DFT results

* C40 niobium disilicide: PBEsol density of states within about 0.2 eV of the Fermi level 0.391 states/eV per atom
* NaAlAsH in P63mc, #186, -1% uniaxial strain along [11-20]: DD-PBE0 calculated band gap 2.9 eV